Calculated properties

| crystal | symmetry | system | theory | remark | result |
|---|---|---|---|---|---|
| ε-iron monosilicide | P2_13 | Cu_{Si} center, 1-in-16 replacement | optB88-vdW | doubtful: the moment doesn't fit the electron count, so bands are partly filled on this k-mesh | calculated occupied-unoccupied gap 0.000 eV |
| VP2O7 | C2/c | Ta_{V} center, 1-in-4 replacement | HSE | - | calculated occupied-unoccupied gap 0.792 eV; total magnetic moment per cell 4 μB; highest spin magnetic moment among all atomic sites 1.511 μB |
| BaOsTeO6 | P312 | neutral Ba_{i} center, supercell size: 27 atoms | HSE | - | calculated occupied-unoccupied gap 0.687 eV; total magnetic moment per cell 4 μB; highest spin magnetic moment among all atomic sites 1.532 μB |
| cubic tin telluride | - | Bi_{Te} center, 1-in-16 replacement | HSE | - | calculated occupied-unoccupied gap 0.000 eV |
| Na2SVO4F3 | P-1 | neutral Vac_{O} center (site 4 of 4), supercell size: 44 atoms | HISS | - | calculated occupied-unoccupied gap 4.489 eV; total magnetic moment per cell 8 μB; highest spin magnetic moment among all atomic sites 1.653 μB |
| In3Ga2As5 | C2 | Te_{As} center (site 2 of 3), 1-in-15 replacement | vdW-DF-cx | - | calculated occupied-unoccupied gap 0.000 eV |
| In4Se3S | Pmm2 | Sn_{In} center (site 4 of 4), 1-in-16 replacement | HSE06+D3(BJ) | - | calculated occupied-unoccupied gap 0.000 eV |
| alpha-beryllium oxide | - | Si_{Be} center, 1-in-24 replacement | evGW0@r2SCAN | - | calculated occupied-unoccupied gap 5.779 eV |
| Mn2Cr3AlS8 | R-3m | neutral Al_{Mn} center, supercell size: 28 atoms | GGA-PBEsol | doubtful: the moment doesn't fit the electron count, so bands are partly filled on this k-mesh | calculated occupied-unoccupied gap 0.000 eV |
| Zn2Ti3O8 | C2/m | Sb_{Zn} center, 1-in-4 replacement | HSE | - | calculated occupied-unoccupied gap 1.322 eV |
| Mo2SSe2Te | P-6m2 | neutral Mo-on-Se antisite (site 1 of 2), 36-atom cell | N12 | doubtful: the moment doesn't fit the electron count, so bands are partly filled on this k-mesh | calculated occupied-unoccupied gap 0.000 eV |
| cesium uranyl chloride (Cs2UO2Cl4) | C2/m | N_{O} center, x_N = 25% | DD-r2SCANH | - | calculated occupied-unoccupied gap 4.161 eV; total magnetic moment per cell 1 μB; highest spin magnetic moment among all atomic sites 0.528 μB |
| HgZnSe2 | P3m1 | - | GGA-PBEsol | - | calculated occupied-unoccupied gap 0.000 eV |
| Mg8SiSn3 | Pm-3m | Ga_{Sn} center, 1-in-6 replacement | HSE | - | calculated occupied-unoccupied gap 0.000 eV |
| In3Ga2N5 | I-4m2 | Al_{Ga} center, 1-in-10 replacement | GGA-PBEsol | - | calculated occupied-unoccupied gap 0.145 eV |
| UIrGa5 | P4/mmm | Al_{Ga} center (12-fold site), 1-in-20 replacement | HSE | - | calculated occupied-unoccupied gap 0.000 eV |